MACE-MPA-0 (machine-learned potential) gives a HfTi2Si2(100) slab (P4/mbm, no. 127) (3.4 Å film) a surface energy of 2.24 J/m2. HSE06 hybrid DFT gives K2HgGeSe4 (I-42m) a mean electron mass of 0.44 m_e.